{"formula": "TlErSe2 (11-20)", "sg": "No. 166", "case": "slab thickness = 4.1 Å", "xc": "r²SCAN", "γ_surf [J/m2]": 0.46}
{"formula": "TlCuHfS3", "sg": "Cmcm", "case": "(110) surface, 3.5 Å film", "xc": "HSE", "γ_surf [J/m2]": 0.77}
{"formula": "Co2Pt6Ni", "sg": "Fmmm", "case": "(010) surface, 16.8 Å film", "xc": "EAM (force field)", "γ_surf [J/m2]": 2.52}
{"formula": "Au2InSb (1 1 0)", "sg": "No. 123", "case": "slab thickness = 8.4 Å", "xc": "rev-vdW-DF2", "remark": "doubtful: it includes the strain energy of another functional's geometry", "γ_surf [J/m2]": 0.52}
{"formula": "Nb3HfCN2 (1 0 0)", "sg": "No. 44", "case": "slab thickness = 11.0 Å", "xc": "r2SCAN+rVV10", "γ_surf [J/m2]": 2.16}
{"formula": "CuBO2 (1 1 0)", "sg": "No. 122", "case": "slab thickness = 9.1 Å", "xc": "GGA-PBEsol", "γ_surf [J/m2]": 0.52}
{"formula": "Co3Mn (0001)", "sg": "No. 166", "case": "slab thickness = 3.9 Å", "xc": "MACE-MPA-0 (machine-learned potential)", "γ_surf [J/m2]": 2.03}
{"formula": "NiLi2O3 (0 1 0)", "sg": "No. 12", "case": "slab thickness = 12.6 Å", "xc": "r²SCAN", "remark": "doubtful: it includes the strain energy of another functional's geometry", "γ_surf [J/m2]": 2.49}
{"formula": "Zn2CdMg2S5 (1 0 0)", "sg": "No. 119", "case": "slab thickness = 3.9 Å", "xc": "N12", "remark": "doubtful: it includes the strain energy of another functional's geometry", "γ_surf [J/m2]": 0.35}
{"formula": "GaBiTe2", "sg": "R-3m", "case": "(10-10) surface, 5.1 Å film", "xc": "GGA-PBEsol", "γ_surf [J/m2]": 0.36}
{"formula": "TiTa2WN4", "sg": "P3m1", "case": "(11-20) surface, 5.8 Å film", "xc": "PET-OMat-S (machine-learned potential)", "γ_surf [J/m2]": 2.37}
{"formula": "VLiRb2S4 (0 1 0)", "sg": "No. 70", "case": "slab thickness = 6.5 Å", "xc": "HSE", "γ_surf [J/m2]": 0.17}
{"formula": "In2IrCa (0 1 0)", "sg": "No. 63", "case": "slab thickness = 10.4 Å", "xc": "HSE", "remark": "doubtful: it includes the strain energy of another functional's geometry", "γ_surf [J/m2]": 0.73}
{"formula": "LaTeSe2O (1 0 0)", "sg": "No. 129", "case": "slab thickness = 4.1 Å", "xc": "r²SCAN", "γ_surf [J/m2]": 0.48}
{"formula": "Zn3Mg2STe4 (11-20)", "sg": "No. 160", "case": "slab thickness = 8.6 Å", "xc": "PET-OMat-S+D3(BJ) (machine-learned potential)", "γ_surf [J/m2]": 0.46}
{"formula": "NiPdCo3Fe5 (1 1 0)", "sg": "No. 99", "case": "slab thickness = 5.7 Å", "xc": "SevenNet-l3i5 (machine-learned potential)", "γ_surf [J/m2]": 2.92}
{"formula": "AgPd2Sc2 (1 0 0)", "sg": "No. 127", "case": "slab thickness = 7.3 Å", "xc": "r²SCAN", "γ_surf [J/m2]": 1.52}
{"formula": "NiAg2Sr2O2Se2 (1 0 0)", "sg": "No. 139", "case": "slab thickness = 5.9 Å", "xc": "r²SCAN", "remark": "doubtful: the cell's symmetry or starting geometry may have kept it from a lower structure", "γ_surf [J/m2]": 1.05}
{"formula": "CsCuF3", "sg": "P4/mbm", "case": "(100) surface, 12.9 Å film", "xc": "DFT-LDA", "remark": "doubtful: it includes the strain energy of another functional's geometry", "γ_surf [J/m2]": 0.46}
{"formula": "Pb3Li8 (1 1 0)", "sg": "No. 12", "case": "slab thickness = 12.1 Å", "xc": "HSE", "remark": "doubtful: it includes the strain energy of another functional's geometry", "γ_surf [J/m2]": 0.72}
{"formula": "NiZrHf2 (1 1 0)", "sg": "No. 123", "case": "slab thickness = 8.9 Å", "xc": "PET-OMat-S (machine-learned potential)", "γ_surf [J/m2]": 1.44}
{"formula": "RbLiCl2", "sg": "Cmcm", "case": "(100) surface, 8.2 Å film", "xc": "HSEsol", "remark": "doubtful: it includes the strain energy of another functional's geometry", "γ_surf [J/m2]": 0.21}
{"formula": "cubic Li2S (1 1 0)", "case": "slab thickness = 4.0 Å", "xc": "MACE-MPA-0 (machine-learned potential)", "γ_surf [J/m2]": 0.51}
{"formula": "hR24-WB3 (10-10)", "sg": "No. 166", "case": "slab thickness = 7.5 Å", "xc": "SevenNet-0 (machine-learned potential)", "γ_surf [J/m2]": 2.88}
{"formula": "Ba2Si (0 0 1)", "sg": "No. 62", "case": "slab thickness = 14.9 Å", "xc": "r²SCAN", "γ_surf [J/m2]": 0.44}
{"formula": "YO (10-10)", "sg": "No. 166", "case": "slab thickness = 10.3 Å", "xc": "GGA-PBEsol", "γ_surf [J/m2]": 1.07}
{"formula": "BiCaBa2O6 (11-20)", "sg": "No. 148", "case": "slab thickness = 6.1 Å", "xc": "HISS", "remark": "doubtful: it includes the strain energy of another functional's geometry", "γ_surf [J/m2]": 0.80}
{"formula": "AlIn8 (1 0 0)", "sg": "No. 139", "case": "slab thickness = 5.1 Å", "xc": "GGA-PBEsol", "γ_surf [J/m2]": 0.55}
{"formula": "Au5Hf (0 1 0)", "sg": "No. 65", "case": "slab thickness = 12.0 Å", "xc": "r²SCAN", "γ_surf [J/m2]": 1.01}
{"formula": "Rb2PdO2", "sg": "Cmc21", "case": "(010) surface, 22.3 Å film", "xc": "MS1", "remark": "doubtful: it includes the strain energy of another functional's geometry", "γ_surf [J/m2]": 0.58}
{"formula": "MgPd2Sb", "sg": "Fm-3m", "case": "(110) surface, 9.1 Å film", "xc": "GGA-PBEsol", "γ_surf [J/m2]": 0.83}
{"formula": "MoTa4 (1 0 1)", "sg": "No. 139", "case": "slab thickness = 9.5 Å", "xc": "HSEsol", "remark": "doubtful: it includes the strain energy of another functional's geometry", "γ_surf [J/m2]": 3.21}